CoPO4·H2O (C2/c) by r²SCAN+U -> calculated minimum direct band gap 1.62 eV
tetragonal As2HfSc2 (#127) by r²SCAN -> resistivity–mean free path product along the worst axis 33.7 ×10⁻¹⁶ Ω m²
tetragonal Pt9SbSc2 (#123) by r²SCAN -> color coordinate L* 81, CIE 1976 a* coordinate -3, b* -2, C* value in CIELAB color space 4
triclinic MoO6SiV2 (#1) by r²SCAN+U -> mean atomic volume 10.0 Å^3/atom
triclinic C6H16N6NiS2 (#2) by r²SCAN+rVV10 -> conduction-band effective mass 2.10 m0
tetragonal CdCu2O4 (#88) by r²SCAN -> ratio of bulk modulus to shear modulus 2.65, compressional wave velocity 5.76 km/s, transverse sound velocity 2.89 km/s, average elastic wave velocity vm 3.24 km/s, Debye temperature TD 438 K, minimum lattice thermal conductivity 1.3 W/(m K)
monoclinic Ba2BiO6Pd (#12) by HSE06 -> calculated energy band gap 1.53 eV
tetragonal Al2GaTi (#123) by r²SCAN -> Al 3p orbital occupancy per atom 2.1, occupied Al 3p band center relative to the Fermi level -4.57 eV
MgAu6Zn2 (P-3m1) by r²SCAN -> magnitude of CQ(Zn) 1.51 MHz, frequency of the uppermost Zn NQR line 0.453 MHz
La3Ru2Si4 (C2/m) by r²SCAN -> ε2^inter(0.5 eV) 55, ε2^inter(0.75 eV) 38, ε2^inter(1 eV) 29, ε2^inter(1.25 eV) 21, ε2^inter(1.5 eV) 20, ε2^inter(2 eV) 15
Y2UAs3 (I4/mmm) by r²SCAN -> Y 4d orbital occupancy per atom 1.9, U 6d orbital occupancy per atom 2.5, U 5f orbital occupancy per atom 2.9, occupied U 5f band center relative to the Fermi level -0.68 eV, As 4s orbital occupancy per atom 1.5, occupied As 4s band center relative to the Fermi level -10.71 eV
hexagonal InMgY (#194) by r²SCAN -> mean interband ε″ (800–2500 nm) 24